Crystal & Case & Functional & Remark & Result \\
\hline
low-density amorphous InGaZnO4 (4.75 g/cm³) & O atom (bonded to 1 In, 1 Ga and 1 Zn; 2.60 Å from the defect) at an O vacancy holding two H (charge 0; as two H on metals; the missing O was bonded to 2 In and 1 Ga; nearest metals Ga at 1.7 Å, In at 2.0 Å, In at 2.4 Å, Ga at 3.3 Å and Zn at 3.8 Å) & r2SCAN & such values missed their lab check; a learned potential made the glass & quadrupole coupling C_Q of ¹⁷O 3.83 MHz; field-gradient asymmetry η 0.22 \\
amorphous multicomponent oxide with In, Ga and Zn cations in a mole ratio of 4:2:3 & O atom (bonded to 4 In; 3.10 Å from the defect) at interstitial H (charge -1; as H on metal; nearest metals Zn at 1.6 Å, In at 2.1 Å, In at 2.9 Å, In at 3.0 Å and In at 3.1 Å) & HSE06 on r2SCAN geometries & such values missed their lab check; a learned potential made the glass; usually not the lowest form at this charge & quadrupole coupling C_Q of ¹⁷O -3.36 MHz \\
indium zinc oxide (amorphous, 1 In per 1 Zn) & O atom (bonded to 3 In and 1 Zn; 3.91 Å from the defect) at interstitial H (charge +1; as a hydroxyl; nearest metals Zn at 2.4 Å, In at 2.5 Å, Zn at 2.6 Å, In at 2.7 Å and Zn at 2.7 Å) & HSE06 on r2SCAN geometries & such values missed their lab check; a learned potential made the glass; includes a lasting rearrangement of the glass & quadrupole coupling C_Q of ¹⁷O -2.13 MHz \\
amorphous Ga-Zn oxide (Ga:Zn = 5:1) & O atom (bonded to 3 Ga; to 2 Ga without the defect; 3.97 Å from the defect) at interstitial H (charge +1; as a hydroxyl; nearest metals Ga at 2.4 Å, Ga at 2.6 Å, Ga at 2.6 Å, Ga at 2.8 Å and Ga at 3.4 Å) & HSE06 on r2SCAN geometries & such values missed their lab check; a learned potential made the glass; includes a lasting rearrangement of the glass & quadrupole coupling C_Q of ¹⁷O 6.67 MHz \\
indium zinc oxide (amorphous, 1 In per 3 Zn) & O atom (bonded to 2 In and 1 Zn; 2.56 Å from the defect) at interstitial H (charge +1; as a hydroxyl; nearest metals Zn at 2.3 Å, In at 2.5 Å, Zn at 2.7 Å, Zn at 2.7 Å and Zn at 2.8 Å) & HSE06 on r2SCAN geometries & such values missed their lab check; a learned potential made the glass; includes a lasting rearrangement of the glass & quadrupole coupling C_Q of ¹⁷O 4.10 MHz \\
amorphous multicomponent oxide with In, Ga and Zn cations in a mole ratio of 1:4:1 & O atom (bonded to 2 In and 1 Ga; 2.80 Å from the defect) at an O vacancy holding one H (charge -1; as H on metal; the missing O was bonded to 1 In and 2 Ga; nearest metals Ga at 1.4 Å, In at 1.9 Å, Ga at 2.1 Å, In at 3.4 Å and Ga at 3.5 Å) & HSE06 on r2SCAN geometries & such values missed their lab check; a learned potential made the glass; metals trap two of the electrons, and in HSE06 such forms are almost never as stable as charge +1 & quadrupole coupling C_Q of ¹⁷O 4.73 MHz \\
amorphous multicomponent oxide with In, Ga and Zn cations in a mole ratio of 10:1:1 & O atom (bonded to 4 In at 2.11 to 2.57 Å), defect-free, quenched sample 1 & r2SCAN with semicore states & such values missed their lab check; a learned potential made the glass & quadrupole coupling C_Q of ¹⁷O 1.99 MHz \\
amorphous In-Ga oxide (In:Ga = 1:1) & O atom (bonded to 1 In and 2 Ga at 1.84 to 2.17 Å), defect-free, quenched sample 1 & r2SCAN & such values missed their lab check; a learned potential made the glass & quadrupole coupling C_Q of ¹⁷O 4.69 MHz; field-gradient asymmetry η 0.80 \\
amorphous Ga-Zn oxide (Ga:Zn = 1:5) & O atom (bonded to 1 Ga and 2 Zn at 1.79 to 1.91 Å), defect-free, quenched sample 1 & r2SCAN & such values missed their lab check; a learned potential made the glass & quadrupole coupling C_Q of ¹⁷O 3.55 MHz; field-gradient asymmetry η 0.65 \\
indium gallium oxide (amorphous, 1 In per 2 Ga) & O atom (bonded to 1 In and 3 Ga at 1.86 to 2.28 Å), defect-free, quenched sample 1 & HSE06 on r2SCAN geometries & such values missed their lab check; a learned potential made the glass & quadrupole coupling C_Q of ¹⁷O -3.92 MHz \\
amorphous multicomponent oxide with In, Ga and Zn cations in a mole ratio of 1:2:1 & O atom (neighbours Ga at 1.88 Å (which has 4 O), Ga at 1.93 Å (4 O), In at 2.11 Å (6 O), In at 2.51 Å (6 O); 2.37 Å from the defect) at an O vacancy holding one H (charge -1; as H on metal; the missing O was bonded to 1 In and 2 Ga; nearest metals In at 1.6 Å, Ga at 1.7 Å, Ga at 2.0 Å, Zn at 3.4 Å and In at 3.8 Å) & r2SCAN & such values missed their lab check; a learned potential made the glass; metals trap two of the electrons, and in HSE06 such forms are almost never as stable as charge +1 & quadrupole coupling C_Q of ¹⁷O 3.29 MHz; field-gradient asymmetry η 0.32 \\
amorphous In-Ga-Zn oxide (In:Ga:Zn = 2:1:3) & O atom (bonded to 1 In, 1 Ga and 1 Zn; 3.29 Å from the defect) at an O vacancy (charge 0; the missing O was bonded to 2 In, 1 Ga and 1 Zn; nearest metals Ga at 1.7 Å, In at 2.1 Å, In at 2.4 Å, Zn at 2.7 Å and Zn at 2.9 Å) & HSE06 on r2SCAN geometries & such values missed their lab check; a learned potential made the glass; it may ionize in a larger cell; the sign means little, as η is near 1 & quadrupole coupling C_Q of ¹⁷O -4.07 MHz \\